According to LDA, Sr2TiRuO6 [P4/mmm] has a density of states within about 0.2 eV of the Fermi level of 0.362 states/eV per atom.